According to r2SCAN, TiSc3 in P63/mmc has a mean Bader charge (Sc) of 0.77 e and a mean Bader charge (Ti) of -2.26 e.

At the r2SCAN level, Ca3Sn5 in Cmcm shows a mean Bader charge (Ca) of 1.36 e and a mean Bader charge (Sn) of -0.81 e.

At the r2SCAN level, EuBa8B6N12 in Pm-3m shows a mean Bader charge (Ba) of 1.50 e, a mean Bader charge (Eu) of 1.57 e, a mean Bader charge (B) of 2.07 e and a mean Bader charge (N) of -2.17 e.

According to r2SCAN, Zn5Pt4Mn in Pmma has a mean Bader charge (Mn) of 0.58 e, a mean Bader charge (Pt) of -0.75 e and a mean Bader charge (Zn) of 0.49 e.